Computed values

- TiN(001)/monoclinic HfO₂(010)/TiN(001) capacitor with excess oxygen (3.7 atoms/nm²), O atom (bonded to 1 Ti at 1.82 Å and 1 Hf at 1.95 Å with an angle of 119°; 1.9 Å into the monoclinic HfO2(010) from the electrode's outer plane) in a stack: PBEsol ΔSCF on r²SCAN geometries (remark: atoms' shifts narrowly missed their lab check; one small model of the interface; the shift's zero is unsure by a few tenths of an eV) O 1s core-level shift with respect to the mean binding energy 3–5.5 Å from the metal in m-HfO₂(010) -0.89 eV, initial-state contribution to the O 1s core-level shift relative to the mean line position 3 to 5.5 Å from the metal in monoclinic HfO₂(010) -0.22 eV, contribution of final-state effects to the oxygen 1s core-level shift, measured from the mean line of atoms lying 3 to 5.5 Å from the metal in monoclinic HfO₂(010) -0.67 eV